Computed values

(111) twin boundary of MnP-structure NiSi doped with B on an interstitial site, site of lowest segregation energy, one solute atom per 1.14 nm² by DFT (r2SCAN) => shortest B–Ni interatomic distance involving the solute 2.00 Å, shortest B–Si interatomic distance involving the solute 2.11 Å, q_Bader of the B solute -0.72 e, V_Voronoi of the B solute 9.0 Å^3